First-principles data

| Crystal | System | Theory | Result |
|---|---|---|---|
| dimer-reconstructed Si(100)-(2×1) surface with each dimer atom capped by one F | etch step (*Si)GeF3 + HF(g) → *SiH + GeF4(g) (HF breaking the last Ge-Si back bond; once the site has reacted with 2 F2; Ge in place of the reacting Si atom), 1.18 nm² cell | r2SCAN+rVV10 | zero-point correction to the activation barrier (from the adsorbed state) -0.15 eV; zero-point correction to the transition-state energy (relative to the separated reactants) -0.08 eV; zero-point correction to the adsorption energy before reaction 0.08 eV; zero-point correction to the reaction energy (from the separated reactants to the separated products) 0.00 eV |
| silanol-terminated alpha-cristobalite SiO2 (101) surface, 4.9 OH nm⁻², all single silanols | etch step (*CH2)(*O)2SiF + H(g) → (*O)2SiHF + *CH2• (H• breaking the Si-C back bond, from the Si side; CH2 in place of one of the site's O neighbours), 1.63 nm² cell | r2SCAN+rVV10 | zero-point correction to the activation barrier (from the adsorbed state) 0.13 eV; zero-point correction to the transition-state energy (relative to the separated reactants) 0.15 eV; zero-point correction to the adsorption energy before reaction 0.02 eV; zero-point correction to the reaction energy (from the separated reactants to the product) 0.17 eV |